1. Ta3Te4Se2 (C2/m): r²SCAN+rVV10 states at the Fermi level per eV per atom of its element (Ta 5d) 0.62, states at the Fermi level per eV per atom of its element (Te 5s) 0.009, states at the Fermi level per eV per atom of its element (Te 5p) 0.22, states at the Fermi level per eV per atom of its element (Se 4p) 0.12
2. Tb₃Co₂Ge₃ (Cmcm): r²SCAN states at the Fermi level per eV per atom of its element (Tb 5d) 0.30, states at the Fermi level per eV per atom of its element (Co 3d) 0.52, states at the Fermi level per eV per atom of its element (Ge 4s) 0.011, states at the Fermi level per eV per atom of its element (Ge 4p) 0.16
3. La6Sb2As3Se (C2/m): r²SCAN+rVV10 states at the Fermi level per eV per atom of its element (Se 4p) 0.034
4. ScRhBi (F4̄3m): r²SCAN states at the Fermi level per eV per atom of its element (Sc 3d) 0.95, states at the Fermi level per eV per atom of its element (Rh 4d) 0.72, states at the Fermi level per eV per atom of its element (Bi 6s) 0.019, states at the Fermi level per eV per atom of its element (Bi 6p) 0.71
5. SmNiGa₂ (Cmmm): r²SCAN states at the Fermi level per eV per atom of its element (Sm 5d) 0.70, states at the Fermi level per eV per atom of its element (Ni 3d) 0.48, states at the Fermi level per eV per atom of its element (Ga 4s) 0.018, states at the Fermi level per eV per atom of its element (Ga 4p) 0.37
6. Y₅Co₂Sb (Fmmm): r²SCAN states at the Fermi level per eV per atom of its element (Y 4d) 0.54, states at the Fermi level per eV per atom of its element (Co 3d) 0.32, states at the Fermi level per eV per atom of its element (Sb 5s) 0.006, states at the Fermi level per eV per atom of its element (Sb 5p) 0.066
7. Ti8C3N3S2 (P-3m1): r²SCAN states at the Fermi level per eV per atom of its element (Ti 3d) 0.51, states at the Fermi level per eV per atom of its element (C 2p) 0.061, states at the Fermi level per eV per atom of its element (N 2p) 0.059, states at the Fermi level per eV per atom of its element (S 3p) 0.051
8. Ir₂PdZn₈ (Cmmm): r²SCAN states at the Fermi level per eV per atom of its element (Ir 5d) 0.68, states at the Fermi level per eV per atom of its element (Pd 4d) 0.13, states at the Fermi level per eV per atom of its element (Zn 3d) 0.010
9. HfTi₂Ni₃PdAs₄ (Pm): r²SCAN states at the Fermi level per eV per atom of its element (Hf 5d) 0.24, states at the Fermi level per eV per atom of its element (Ti 3d) 0.45, states at the Fermi level per eV per atom of its element (Ni 3d) 0.16, states at the Fermi level per eV per atom of its element (Pd 4d) 0.084, states at the Fermi level per eV per atom of its element (As 4s) 0.004, states at the Fermi level per eV per atom of its element (As 4p) 0.062
10. CaLaPt₂ (Amm2): r²SCAN states at the Fermi level per eV per atom of its element (Ca 3d) 0.28, states at the Fermi level per eV per atom of its element (La 5d) 0.72, states at the Fermi level per eV per atom of its element (La 4f) 0.069, states at the Fermi level per eV per atom of its element (Pt 5d) 0.11
11. Ba₂LuCmO₆ (Fm3̄m): r²SCAN states at the Fermi level per eV per atom of its element (Ba 5d) 0.003, states at the Fermi level per eV per atom of its element (Lu 5d) 0.10, states at the Fermi level per eV per atom of its element (Lu 4f) 0.036, states at the Fermi level per eV per atom of its element (Cm 6d) 0.007, states at the Fermi level per eV per atom of its element (Cm 5f) 1.40, states at the Fermi level per eV per atom of its element (O 2p) 0.23
12. NbCo₅ (Cmmm): r²SCAN states at the Fermi level per eV per atom of its element (Nb 4d) 0.34, states at the Fermi level per eV per atom of its element (Co 3d) 0.59
13. Sc12Mg3Hf (P4/mmm): r²SCAN states at the Fermi level per eV per atom of its element (Sc 3d) 0.97, states at the Fermi level per eV per atom of its element (Hf 5d) 0.84
14. CaMg₃Zn₈ (R3m): r²SCAN states at the Fermi level per eV per atom of its element (Ca 3d) 0.53, states at the Fermi level per eV per atom of its element (Zn 3d) 0.007
15. BaGe₃ (I4/mmm): r²SCAN states at the Fermi level per eV per atom of its element (Ba 5d) 0.32, states at the Fermi level per eV per atom of its element (Ge 4s) 0.046, states at the Fermi level per eV per atom of its element (Ge 4p) 0.35
16. Nb₉Mo₇ (Pm3̄m): r²SCAN states at the Fermi level per eV per atom of its element (Nb 4d) 0.46, states at the Fermi level per eV per atom of its element (Mo 4d) 0.54
17. Gd₂Re₃Si₅ (P4/mnc): r²SCAN states at the Fermi level per eV per atom of its element (Gd 5d) 0.37, states at the Fermi level per eV per atom of its element (Gd 4f) 0.035, states at the Fermi level per eV per atom of its element (Re 5d) 0.65, states at the Fermi level per eV per atom of its element (Si 3p) 0.13
18. Tl₃Pu₂Br₈ (C2/m): r²SCAN+U states at the Fermi level per eV per atom of its element (Tl 6s) 0.001, states at the Fermi level per eV per atom of its element (Tl 6p) 0.016, states at the Fermi level per eV per atom of its element (Pu 6d) 0.016, states at the Fermi level per eV per atom of its element (Pu 5f) 2.51, states at the Fermi level per eV per atom of its element (Br 4p) 0.019
19. NbPt₉Cu₂ (P4/mmm): r²SCAN states at the Fermi level per eV per atom of its element (Nb 4d) 0.99, states at the Fermi level per eV per atom of its element (Pt 5d) 0.99, states at the Fermi level per eV per atom of its element (Cu 3d) 0.51
20. MgPd2Zn10 (Fmmm): r²SCAN states at the Fermi level per eV per atom of its element (Pd 4d) 0.17, states at the Fermi level per eV per atom of its element (Zn 3d) 0.006
21. ZnInGa₂ (P4/mmm): r²SCAN states at the Fermi level per eV per atom of its element (Zn 3d) 0.010, states at the Fermi level per eV per atom of its element (In 5s) 0.13, states at the Fermi level per eV per atom of its element (In 5p) 0.21, states at the Fermi level per eV per atom of its element (Ga 4s) 0.12, states at the Fermi level per eV per atom of its element (Ga 4p) 0.30
22. LaPtSi (P6̄m2): r²SCAN states at the Fermi level per eV per atom of its element (La 5d) 0.62, states at the Fermi level per eV per atom of its element (La 4f) 0.091, states at the Fermi level per eV per atom of its element (Pt 5d) 0.36, states at the Fermi level per eV per atom of its element (Si 3p) 0.71
23. CaAu₁₀Ga₂ (Fmmm): r²SCAN states at the Fermi level per eV per atom of its element (Ca 3d) 0.20, states at the Fermi level per eV per atom of its element (Au 5d) 0.076, states at the Fermi level per eV per atom of its element (Ga 4s) 0.11, states at the Fermi level per eV per atom of its element (Ga 4p) 0.32
24. Sc₂Mg₇ (P3̄1m): r²SCAN states at the Fermi level per eV per atom of its element (Sc 3d) 1.29